First-principles data

Formula; Space group; Functional; Bulk modulus [GPa]
Rb8Na4BiAs3; No. 44; MACE-MPA-0 (machine-learned potential); 10